First-principles data

PBE predicts that V substituting for W in WO3 (P-421m) (1 in 8) (remark: doubtful) has an energy of substitution of 1.78 eV. vdW-DF-cx gives a neutral Bi vacancy (site 2 of 3) in Bi3SbSTe5 (P1) (30-atom cell) (remark: doubtful: the moment doesn't fit the electron count, so bands are partly filled on this k-mesh) a net spin magnetic moment per cell of 0.634 Bohr magnetons and a maximum site-projected spin moment of 0.171 Bohr magnetons.